Computed values

formula, space group, case, experiment, functional, remark, result
Ge3SSeTe, No. 156, -, -, WC, -, mean electron effective mass 0.36 m_e
Sc2PbZrO6, Pmn21, +4.5% uniaxial strain along [100], -, PBE, -, lattice constant a 8.344 Å; lattice constant b 5.774 Å; lattice constant c 5.441 Å; density 6.136 g/cm³; mean distance to the nearest neighbour 2.127 Å; shortest distance from O to its first shell of neighbours 2.049 Å
ordered Hf0.25Ti0.75Si, No. 25, -, -, PBE, -, lattice constant a 3.695 Å; lattice constant b 7.647 Å; lattice constant c 4.353 Å; density 5.864 g/cm³; mean distance to the nearest neighbour 2.639 Å
TaNbCN, P3m1, -, -, PET-OMat-S (machine-learned potential), -, lowest optical phonon at the zone centre (negative if imaginary) 62.72 cm⁻¹
La4PdGe8, No. 25, external pressure of 5 GPa, -, PBE, -, density of states within about 0.4 eV of the Fermi level 0.519 states/eV per atom
RbPbI2Br, No. 47, external pressure of 8 GPa, -, LDA, -, longest distance from Rb to its first shell of neighbours 3.979 Å; change in volume -21.24 %
MgCuFeF6, No. 150, -, -, r2SCAN, -, net magnetic moment 0.56 μB/atom
BaSrTi2O6, No. 123, external pressure of 1.5 GPa, -, PBE, doubtful, hole mass (harmonic mean over directions) 1.170 m_e
B1 VC, -, under biaxial strain of -0.8% in the (001) plane, -, PET-MAD-S 1.6 (machine-learned potential), -, lowest optical phonon at the zone centre (negative if imaginary) 515.6 cm⁻¹
Ba3Ru2O7, No. 139, -, -, PBEsol, doubtful, density of states within about 0.4 eV of the Fermi level 0.575 states/eV per atom; largest spin moment on one atom 0.785 μB
ordered Hf0.5Ti0.5O2, No. 166, -, Hf0.5Ti0.5O2 (Pbcn): density = 7.21 g/cm³, r2SCAN, -, density 8.079 g/cm³; mean distance to the nearest neighbour 2.098 Å; lattice constant a 3.500 Å; lattice constant c 16.88 Å; mean distance from the Ti site to its 8 nearest neighbours 2.106 Å
TiNbO4, No. 65, -0.75% [100] uniaxial strain, -, PBEsol, -, lattice constant a 6.571 Å; lattice constant b 6.753 Å; lattice constant c 2.963 Å; density 5.173 g/cm³; mean distance to the nearest neighbour 1.976 Å; shortest distance from Nb to its first shell of neighbours 1.998 Å
Cd3SnSe2Te2, No. 47, -, -, PBEsol, -, density of states within about 0.2 eV of the Fermi level 0.166 states/eV per atom
CaAuAs, No. 194, under biaxial strain of -1% in the (10-10) plane, -, PET-OMat-S (machine-learned potential), -, volume 22.7 Å³/atom
ordered Ta0.5Nb0.5Ga3, No. 123, -, -, PBEsol, -, lowest optical phonon at the zone centre (negative if imaginary) 84.65 cm⁻¹
GaSe, -, two-dimensional crystal, -, PBE, -, ionization energy 5.58 eV